Simulation summary

Calculations on the Bi-S pair (Bi_Ge–S_Ge) in germanium-I (ground-state structure at each charge state q) with HSE06 yield a relaxation volume (charge -1, Fermi level at the valence band top) of 14.9 Å³, a relaxation volume (charge -1, Fermi level at the conduction band bottom) of 6.8 Å³, a slope of the formation energy with tensile biaxial strain in the (001) plane (charge -1, Fermi level at the valence band top, minimum over orientations) of -137 meV/%, a slope of the formation energy with tensile biaxial strain in the (001) plane (charge -1, Fermi level at the valence band top, maximum over orientations) of 11 meV/%, a slope of the formation energy with tensile strain under uniaxial stress along [110] (charge -1, Fermi level at the valence band top, minimum over orientations) of -86 meV/% and a slope of the formation energy with tensile strain under uniaxial stress along [110] (charge -1, Fermi level at the valence band top, maximum over orientations) of 24 meV/%.

Calculations on a Zn atom (bonded to 4 O at 1.91 to 2.11 Å) in amorphous GaZnO_x (Ga/Zn = 2/1) (pristine, quenched model 7) with r2SCAN (remark: such values missed their lab check; a learned potential made the glass) yield a quadrupole coupling C_Q of ⁶⁷Zn of 33.8 MHz and a field-gradient asymmetry η of 0.65.

Calculations on layered hexagonal AlN alloyed with In and Lu (4.17% and 4.17% of the cation sublattice, respectively), flat layers imposed (relaxed lattice parameters and positions (zero stress), one Al44In2Lu2N48 SQS, no configurational averaging) with HSE06 on r²SCAN+rVV10 geometries (remark: this method missed its lab check) yield a calculated band gap (counting any defect levels) of 4.11 eV.

Calculations on an As dangling bond backed by one each of Al, Ga and In, with an Br atom added, near the interface of Al2O3 on As-terminated In0.5Ga0.5As(001) (0.8 Å inside In0.5Ga0.5As from interface 2, where its bottom As-terminated (001) surface meets Al2O3) with HSE06 (remark: one site in one model; one charge is only metastable; a lower structure may be missing; the passivant also bonds to other atoms; the passivant doesn't stay bonded at the defect; the defect moves or rebonds away from this site; a nearby site is lower; a lower state of another sort isn't counted; this method missed its lab check) yield a transition level above valence band of In0.5Ga0.5As (0/-1) of -0.66 eV.

Calculations on the gas-phase protolysis HfI4 + CH3CH(CH3)OH → Hf(CH3CH(CH3)O)I3 + HI with ωB97X-D3(BJ) yield an activation entropy at 298 K and 1 bar (from separated reactants, singlet path) of -164.2 J/(mol K) and a zero-point contribution to the activation enthalpy (from separated reactants, singlet path) of -13.9 kJ/mol.

Calculations on a Ga atom (bonded to 4 O at 1.80 to 1.88 Å) in amorphous oxide with a metal composition of In:Ga:Zn = 1:1:2 (pristine, quenched model 8) with HSE06 on r²SCAN geometries (remark: such values missed their lab check; a learned potential made the glass) yield a quadrupole coupling C_Q of ⁷¹Ga of -12.3 MHz.

Calculations on an O atom (neighbours Ga at 1.83 Å (which has 4 O), Zn at 1.89 Å (5 O), In at 2.16 Å (5 O); 2.97 Å from the defect) at an O vacancy (charge 0; the missing O was bonded to 2 In and 1 Ga; nearest metals Ga at 1.5 Å, In at 2.4 Å, In at 2.5 Å, Zn at 2.9 Å and Ga at 2.9 Å) in amorphous oxide with a metal composition of In:Ga:Zn = 2:3:1 (convolved with a 1 eV broadening function, energies calibrated on the observed peak of ZnO) with LAK with a full core hole on r²SCAN geometries (remark: such values missed their lab check; a learned potential made the glass) yield an onset of the O K-edge absorption (where the cross-section reaches 0.25 Mb) of 531.91 eV, a centroid of the O K-edge absorption (over 528 to 548 eV) of 538.36 eV, a peak energy of the O K-edge absorption (1st of 4 peaks) of 533.9 eV, a peak energy of the O K-edge absorption (2nd of 4 peaks) of 535.6 eV, a peak energy of the O K-edge absorption (3rd of 4 peaks) of 537.8 eV and a peak energy of the O K-edge absorption (4th of 4 peaks) of 540.3 eV.

Calculations on the SiH3SiHSiH3–H bond-breaking step Si3H8* → SiH3SiHSiH3* + H* on Si-terminated CoSi2(111) with 3.6 CO nm⁻² preadsorbed (simulation cell of 1.12 nm² in the surface plane) with rev-vdW-DF2 (remark: this method missed its lab check on clean surfaces' barriers; an adsorbed state may be short-lived) yield a reverse activation barrier from the separately adsorbed products of 1.16 eV.

Calculations on the homogeneous gas-phase step Hf(N(CH3)2)4 + OH ⟶ H2O + Hf(CH3NCH2)(N(CH3)2)3 with PW6B95-D3(BJ)//ωB97X-D3(BJ) (remark: the same calculation in ωB97M-V missed its lab check on transition metals' reaction enthalpies) yield a reaction enthalpy at 298 K of -121.5 kJ/mol.

Calculations on a Cu-for-In substitution (Cu_In) in zinc-blende indium phosphide (net spin moment: 2 μB for charge 0, 1 μB for charge -1) with DD-r²SCAN (remark: such values missed their lab check) yield a vertical emission energy if radiative (electron capture at charge 0) of 1.05 eV, a vertical photoionization energy (electron release from charge -1) of 1.23 eV, a vertical emission energy if radiative (hole capture at charge -1) of 0.25 eV and a vertical photoionization energy (hole release from charge 0) of 0.43 eV.

Calculations on the band of the antisymmetric Si-C stretch of CH3 bonded to Mo and Si (one mode per cell) at the reacting site before the step F* + SiMe3* → SiMe3F (earlier: SiMe3F dissociates at its bond to F) on Mo(110) with no preadsorbed species (lateral cell size 1.1 nm²) with PBEsol yield a mean length of the stretching bonds of 1.921 Å.

With DD-r²SCAN + one-dimensional multiphonon theory with HSE06 coupling, we obtain for a Li-for-Al substitution (Li_Al) in alpha-alumina [R-3c] (net spin moment: 1 μB for charge +1, 0 μB for charge 0) (remark: from an extrapolated curve; such values missed their lab check badly, and real capture can be far faster) a direct multiphonon capture cross-section at 300 K (hole capture at charge 0) of 2.3e-15 cm².

With optB88-vdW//rev-vdW-DF2, we obtain for the reaction Rh(CH2CHCHCH2)(Cp)* → Rh(CH2CHCCH2)(Cp)* + H* on Rh(111) precovered with 10.2 O per nm² (1.57 nm² cell) (remark: the same calculation in rev-vdW-DF2 missed its lab check on clean surfaces' barriers; any barrier to entering the layer is left out) an energy of the transition state relative to the gas-phase reactant of -0.47 eV.

Calculations on one impact of a neutral 50 eV Ar atom on uncovered (-111) face of HfO2 in the monoclinic phase (incidence angle 75° to the normal, impact parameters 1.67 Å (Hf, 0.9 Å below the top) and 1.94 Å (O, 0.4 Å below the top), 0 K) with r²SCAN molecular dynamics (remark: not checked against measurements; the error in the total energy is over a tenth of the energy lost; one trajectory, not a mean) yield a kinetic energy of the reflected Ar of 47.40 eV and a share of its energy that the reflected Ar keeps of 94.8 %.

Calculations on SiMe3Cl adsorbed on α-quartz SiO2(0001) with 9.7 F per nm² (molecular adsorption, coverage 0.70 nm⁻²) with rev-vdW-DF2//r²SCAN+rVV10 (remark: not checked against measurements) yield an adsorption energy (negative if bound) of -0.26 eV.

Calculations on an O atom (bonded to 3 In and 1 Ga; 2.89 Å from the defect) at an O vacancy holding one H (charge -1; as H on metal; the missing O was bonded to 4 In; nearest metals In at 2.1 Å, In at 2.2 Å, In at 2.3 Å, In at 2.4 Å and Ga at 2.7 Å) in amorphous InGaO_x (In/Ga = 2/1) with r2SCAN (remark: not checked against measurements; a learned potential made the glass; it may ionize in a larger cell; metals trap two of the electrons, and in HSE06 such forms are almost never as stable as charge +1; without the cell's charged background, about 0.2 eV higher per unit of positive charge; with the core hole its sign may differ) yield an initial-state O 1s binding-energy shift (relative to its element's mean in the defect-free film) of -0.16 eV and an initial-state O 1s binding-energy shift (relative to the same atom without the defect) of 0.05 eV.

With harmonic transition-state theory on rev-vdW-DF2, we obtain for the splitting of surface-bound SiH3Cl into adsorbed SiH3 and one chlorine adatom on the silicon-terminated (112) face of tetragonal WSi2 precovered with 6.4 bromine atoms per square nanometer (simulation cell of 1.24 nm² in the surface plane) (remark: this method missed its lab check on clean surfaces' barriers; the surface itself rearranges; the layer has a lower arrangement that the search missed; the layer rearranges into a higher form than its reference, and a lower one may exist) a log10 of the forward rate constant in s⁻¹ (200 °C) of -6.3, a log10 of the forward rate constant in s⁻¹ (300 °C) of -3.2 and a log10 of the forward rate constant in s⁻¹ (400 °C) of -1.0.

With HSE06-D3(BJ)//r²SCAN+rVV10, we obtain for the etch step *Al + *OH + HCl(g) → *Al-Cl + H2O(g) (HCl turning OH into H2O) on AlN(0001) with a mixed 3:1 OH:H2O termination covering all outermost Al atoms (periodic slab with a lateral area of 1.00 nm²) (remark: not checked against measurements; a higher saddle may lie on the way; other bonds change too; the polar slab has an unscreened field; the saddle covers only a later part of the step; the saddle may be that of another motion; the surface is metastable, as it has a lower form) an activation barrier (from the start of the path) of 0.51 eV and a transition-state energy (relative to the separated reactants) of -0.38 eV.

Calculations on near-interface oxygen vacancy in a-La2O3/a-HfO2 (4-coordinated site (all La) in amorphous La2O3, 5.8 Å away from interface 2) with HSE06 (remark: one site in one model; shallow levels aren't counted; includes a wider rearrangement of the stack; a lower structure may be missing) yield a stable charge with the Fermi level at the VBM of amorphous La2O3 of 2 e and a stable charge with the Fermi level at the CBM of amorphous La2O3 of 0.00 e.

With r2SCAN, we obtain for InN (P63mc) with Te on 1.39% of the N sites (4.5×10²⁰ cm⁻³) (periodic array of neutral dopants, at the undoped r2SCAN lattice, no spin-orbit coupling) (remark: not checked against measurements) a number of free electrons per dopant of 1.

Calculations on layered hexagonal AlN alloyed with Ca and Sn (4.17% and 4.17% of the cation sublattice, respectively), flat layers imposed (relaxed lattice parameters and positions (zero stress), one Al44Ca2Sn2N48 SQS, no configurational averaging) with r²SCAN+rVV10 (remark: not checked against measurements) yield a lattice constant a of 3.333 Å and a lattice constant c of 4.214 Å.

With PBEsol ΔSCF on r²SCAN+rVV10 geometries, we obtain for a surface Co atom (bonded to H and 9 Co; level with the adsorbate-free surface's top heavy atom; one of 6 alike) beside the adsorbed product of the step SiH2* → SiH* + H* (earlier: SiH4 dissociates at its bond to H, then the fragment gives H to the face) on bare (0001)-oriented cobalt surface (adsorption density 1.19 nm⁻²) (remark: its lab check passed, but had no case like this; the product may have lower forms; about the mean of a spin-split line) a core-level Co 2p3/2 binding-energy shift (relative to the substrate's own line) of -0.16 eV.

Calculations on a free-standing 0.43 nm thick (10-10) film of Cu2Al3 [P-3m1] (4 atomic layers, both faces Al-terminated, 300 K, current along [0001]) with r2SCAN (remark: not checked against measurements) yield a ballistic conductance per width (Fermi level shifted by -0.2 eV) of 3.62 G₀/nm, a ballistic conductance per width (Fermi level shifted by -0.1 eV) of 4.24 G₀/nm, a ballistic conductance per width (Fermi level shifted by +0.1 eV) of 4.19 G₀/nm and a ballistic conductance per width (Fermi level shifted by +0.2 eV) of 3.95 G₀/nm.

With binary-encounter-Bethe (BEB) theory on G0W0 levels//ωB97X-D3(BJ), we obtain for gaseous MoO2(OMe)2 (name: dimethoxodioxomolybdenum) (remark: not checked against measurements) a total electron-impact ionization cross section at 100 eV of 16.8 Å², a total electron-impact ionization cross section at 200 eV of 14.1 Å², a total electron-impact ionization cross section at 500 eV of 8.70 Å² and a total electron-impact ionization cross section at 1000 eV of 5.37 Å².

With r2SCAN, we obtain for an O atom (bonded to 1 Ga and 3 Zn at 1.90 to 2.05 Å) in amorphous Ga-Zn oxide (Ga:Zn = 1:1) (defect-free, quenched sample 5) (remark: such values missed their lab check; a learned potential made the glass) a quadrupole coupling C_Q of ¹⁷O of 1.24 MHz and a field-gradient asymmetry η of 0.58.

With HSE06 on r²SCAN geometries, we obtain for an O atom (bonded to 2 Ga and 1 Zn at 1.81 to 2.07 Å) in amorphous oxide with a metal composition of In:Ga:Zn = 1:4:1 (pristine, quenched model 3) (remark: such values missed their lab check; a learned potential made the glass) a quadrupole coupling C_Q of ¹⁷O of 6.28 MHz.

Calculations on the etch step SF6(g) → F (on 1 W) + SF5 (on 1 O) (SF6 breaking its S-F bond) on uncovered monoclinic WO3 (001) (lateral cell area of 1.08 nm²) with r²SCAN+rVV10 yield a F-S distance at the transition state (a bond that the reaction breaks) of 2.87 Å and a lower bound on the transition state's imaginary frequency of 94 cm-1.

With ωB97M-V/SMD//B3LYP-D4, we obtain for the aqueous-phase Si-C oxidation of SiF3-CH2SiH3 (cluster model of either SiC or SiCO) by H2SO5 (stepwise oxidation by 1 molar preassociated etchant with 3 added explicit waters) (remark: this method missed its lab check; probably too high, as this functional overestimates saddles with a long O-O bond) an electronic energy of the second transition state relative to the separated reactants (C-O forms, Si-C breaks, O-O breaks and H transfer) of 89.0 kJ/mol.

With r2SCAN, we obtain for a Ga atom (bonded to 4 O; 3.84 Å from the defect) at an O vacancy holding one H (charge -1; as H on metal; the missing O was bonded to 3 Ga; nearest metals Ga at 1.6 Å, In at 2.2 Å, Ga at 2.3 Å, Ga at 2.9 Å and Ga at 3.4 Å) in amorphous InGaO_x (In/Ga = 1/2) (remark: not checked against measurements; a learned potential made the glass; metals trap two of the electrons, and in HSE06 such forms are almost never as stable as charge +1; without the cell's charged background, about 0.2 eV higher per unit of positive charge; with the core hole its sign may differ) an initial-state Ga 1s binding-energy shift (relative to its element's mean in the defect-free film) of -0.31 eV and an initial-state Ga 1s binding-energy shift (relative to the same atom without the defect) of -0.23 eV.

With r2SCAN, we obtain for B diffusion along the coincidence interface of Ru(0001) with Si-terminated 3C-SiC(111) (surface cell ratio 4:3, misorientation 30°, ε1 = 1.4% and ε2 = 1.4% in SiC) (remark: this method missed its lab check; an idealized interface) an energy of the substitutional B above the most stable state of B there of 1.46 eV and an energy of the interstitial B above the most stable state of B there of 0.00 eV.

With r2SCAN, we obtain for a Ga atom (neighbours O at 1.83, 1.85 and 1.90 Å; H at 1.65 Å; nearest metal Ga at 3.09 Å; 1.65 Å from the defect) at an O vacancy holding one H (charge +1; as H on metal; the missing O was bonded to 1 Ga and 2 Zn; nearest metals Ga at 1.8 Å, Zn at 1.9 Å, Zn at 2.4 Å, Zn at 3.3 Å and Zn at 3.6 Å) in amorphous GaZnO_x (Ga/Zn = 1/5) (remark: not checked against measurements; a learned potential made the glass; without the cell's charged background, about 0.2 eV higher per unit of positive charge; with the core hole its sign may differ) an initial-state Ga 1s binding-energy shift (relative to its element's mean in the defect-free film) of 0.63 eV and an initial-state Ga 1s binding-energy shift (relative to the same atom without the defect) of 0.79 eV.

Calculations on the reaction Te(C2H5)2(g) → TeC2H5* + C2H5* (dissociative adsorption; TeC2H5 goes to the Ga atom and C2H5 to the P atom) at two bonded surface atoms (bare Ga and bare P) on clean GaP(110) (1.25 nm² cell) with transition-state theory on rev-vdW-DF2//r²SCAN+rVV10 (remark: r2SCAN+rVV10 missed its lab check on barriers) yield a log10 of the rate constant of crossing the barrier in s⁻¹ (from the adsorbed state, 400 °C) of 1.0, a log10 of the rate constant of crossing the barrier in s⁻¹ (from the adsorbed state, 550 °C) of 3.3 and a log10 of the rate constant of crossing the barrier in s⁻¹ (from the adsorbed state, 700 °C) of 5.0.